First-principles data

r2SCAN+rVV10 gives fluorine replacing oxygen (next to 2 Mg) in orthorhombic MgSn$_{4}$GeO$_{6}$ (Pmm2) (on 1 of 12 sublattice sites) a calculated electronic gap between occupied and empty levels of 0.000 eV.
PBE+D3(BJ) gives triclinic ordered Hf$_{6}$AsS$_{9.5}$Se$_{1.5}$ (P1) (dopants close together) a calculated electronic gap between occupied and empty levels of 0.087 eV.